Computed values

At the HSE06 level, Au1 Ni1 Pb2 (P3̄m1, No. 164) (remark: without LO-TO splitting) shows a maximum zone-center phonon frequency (no LO-TO splitting) of 197 cm⁻¹.